## Ni3Sn4 (C2/m), Ni3Sn4-type structure, axes b < c < a, β = 105°, in tension along [100], other stresses relaxed
DFT (r2SCAN) results
transverse strain (along [010], at 13.1% tensile strain): -5.4 %
transverse strain (along [010], at 13.8% tensile strain): -6.0 %
transverse strain (along [010], at 14.1% tensile strain): -6.9 %
transverse strain (along [010], at 14.4% tensile strain): -10.9 %
transverse strain (along [010], at 15% tensile strain): -12.2 %

## lithium fluoride (Fm-3m), under uniaxial tension along [111], all other stress components relaxed
DFT (r2SCAN) results
transverse strain (along [1-10], at 15% tensile strain): -0.9 %

## MoP (P-6m2), WC-type structure, in tension along [0001], other stresses relaxed
DFT (r2SCAN) results
remark: past the first instability in r2SCAN
transverse strain (perpendicular to the load and to [2-1-10], at 17.5% tensile strain): -5.9 %
transverse strain (perpendicular to the load and to [2-1-10], at 20% tensile strain): -6.8 %
transverse strain (perpendicular to the load and to [2-1-10], at 22.5% tensile strain): -7.7 %
transverse strain (perpendicular to the load and to [2-1-10], at 25% tensile strain): -8.5 %
transverse strain (perpendicular to the load and to [2-1-10], at 27.5% tensile strain): -9.2 %
transverse strain (perpendicular to the load and to [2-1-10], at 30% tensile strain): -9.9 %

## SrF2 (Fm-3m), fluorite-type structure, in tension along [100], other stresses relaxed
DFT (r2SCAN) results
transverse strain (along [010], at 1% tensile strain): -0.3 %
transverse strain (along [010], at 2.5% tensile strain): -0.7 %
transverse strain (along [010], at 5% tensile strain): -1.3 %
transverse strain (along [010], at 7.5% tensile strain): -1.9 %
transverse strain (along [010], at 10% tensile strain): -2.4 %
transverse strain (along [010], at 12.5% tensile strain): -2.8 %